Calculated properties

| compound | system | theory | remark | log10 of the rate constant (s⁻¹) for reaction from the adsorbed state at 300 °C | log10 of the rate constant (s⁻¹) for reaction from the adsorbed state at 400 °C |
|---|---|---|---|---|---|
| SiO$_{2}$(101) (α-cristobalite) with 2.4 trimethylsiloxy groups and 2.4 OH per nm² | reaction O-H* + AlMe3 → O-AlMe2* + CH4 (first ligand exchange), simulation box cross-sectional area: 1.63 nm2 | transition-state theory on HSE06-D3(BJ)//r²SCAN+rVV10 | r2SCAN+rVV10 missed its lab check on barriers | 7.7 | 8.2 |